Computed values

Task: estimate the RPBE//rev-vdW-DF2 result for the reaction Al(N(CH3)2)3* → Al(N(CH3)2)2* + N(CH3)2* on Al-terminated θ-CuAl2(001) precovered with 3.8 N(CH3)2 per nm² (surface cell area 1.83 nm²) (remark: the surface itself rearranges; the layer rearranges into a higher form than its reference, and a lower one may exist).
Answer: energy of the activated complex relative to the reactant in the gas phase 3.46 eV and transition-state destabilisation relative to the clean surface, both energies referenced to the gas (positive = less stable) 3.94 eV